[DFT (PBEsol)] Li2PbGeTeS2Se (Cm): direction-averaged optical dielectric constant = 10.23, mean long-wavelength refractive index = 3.199
[DFT (PBEsol)] AgZnAsSe4 (I-4) (remark: doubtful): direction-averaged optical dielectric constant = 13.73, mean long-wavelength refractive index = 3.705
[EV93] KHI2 (I4/mcm): direction-averaged optical dielectric constant = 3.323, mean long-wavelength refractive index = 1.823, birefringence Δn (ne − no) = -0.290
[r2SCAN+D3(BJ)] BaGeO3 (barium germanate) (R-3), (11-20)-plane biaxial strain: +1%, cell clamped out of plane: direction-averaged optical dielectric constant = 3.845, mean long-wavelength refractive index = 1.961; vs experiment: unstrained BaGeO3 (hexagonal): refractive index = 1.726 (at 589 nm, greatest principal value)
[DFT (PBEsol)] RbKO2 (C2/c): direction-averaged optical dielectric constant = 2.743, mean long-wavelength refractive index = 1.656
[DFT (PBEsol)] AlInF4 (C2/c): direction-averaged optical dielectric constant = 3.404, mean long-wavelength refractive index = 1.845
[DFT (r2SCAN)] Rb2Sb2STe2Se (P1): direction-averaged optical dielectric constant = 6.038, mean long-wavelength refractive index = 2.457
[AM05] Cs2HfCl6 (cesium hafnium chloride) (Fm-3m): direction-averaged optical dielectric constant = 2.865, mean long-wavelength refractive index = 1.693, birefringence Δn (ne − no) = 0.000
[r2SCAN+D3(BJ)-ATM] LiSc2NbO6 (R3): direction-averaged optical dielectric constant = 4.292, mean long-wavelength refractive index = 2.072, birefringence Δn (ne − no) = -0.070
[DFT (PBEsol)] BaTiN2 (I-42d): direction-averaged optical dielectric constant = 7.832, mean long-wavelength refractive index = 2.799, birefringence Δn (ne − no) = -0.157
[DFT (r2SCAN)] BaSrCa3O5 (Cm): direction-averaged optical dielectric constant = 3.649, mean long-wavelength refractive index = 1.910
[DFT (r2SCAN)] TiO2 (titanium dioxide) (C2/m): direction-averaged optical dielectric constant = 5.615, mean long-wavelength refractive index = 2.370; vs experiment: TiO2 (phase not stated): refractive index = 2.9 (at 488 nm, 298 K); TiO2 (rutile, P42/mnm): electronic permittivity = 7
[DFT (r2SCAN)] RbCsMgBr4 (I4mm): direction-averaged optical dielectric constant = 2.773, mean long-wavelength refractive index = 1.665, birefringence Δn (ne − no) = -0.019
[DFT (r2SCAN)] In2ZrCl6 (P-3m1): direction-averaged optical dielectric constant = 3.840, mean long-wavelength refractive index = 1.960
[r2SCAN+D3(BJ)-ATM] ZnInAlS4 (I-4), -3% biaxial strain parallel to (100): direction-averaged optical dielectric constant = 5.205, mean long-wavelength refractive index = 2.281
[DFT (PBEsol)] K2MgGeSe2S2 (C2): direction-averaged optical dielectric constant = 4.967, mean long-wavelength refractive index = 2.229
[DFT (r2SCAN)] K2CdThTe2S2 (P2/m): direction-averaged optical dielectric constant = 5.276, mean long-wavelength refractive index = 2.297
[SG4] Li2AgAuTiS4 (I222): direction-averaged optical dielectric constant = 6.181, mean long-wavelength refractive index = 2.486
[r2SCAN+D4] BaSr3SbBr5 (Imm2), -1.6% biaxial strain parallel to (010): direction-averaged optical dielectric constant = 3.915, mean long-wavelength refractive index = 1.979
[DFT (PBEsol)] RbBeAs (P-6m2) (remark: doubtful): direction-averaged optical dielectric constant = 7.145, direction-averaged lattice contribution to the thermal conductivity at 300 K = 9.315 W m-1 K-1, phonon thermal conductivity κph in the plane normal to c at 300 K = 12.32 W m-1 K-1, lattice thermal conductivity κL along c at 300 K = 3.303 W m-1 K-1, average κL at 300 K (isotopically pure) = 9.395 W m-1 K-1, mean long-wavelength refractive index = 2.673
[AK13] KLi2AsS4 (I-42m): direction-averaged optical dielectric constant = 3.432, mean long-wavelength refractive index = 1.853, birefringence Δn (ne − no) = -0.003
[DFT (r2SCAN)] TlInSe2O6F2 (Pm): direction-averaged optical dielectric constant = 3.418, mean long-wavelength refractive index = 1.849
[DFT (PBEsol)] Pt4I5Br3 (P1) (remark: doubtful): direction-averaged optical dielectric constant = 10.43, mean long-wavelength refractive index = 3.229
[DFT (PBEsol)] Ca4MgTe5 (Immm): direction-averaged optical dielectric constant = 7.243, mean long-wavelength refractive index = 2.691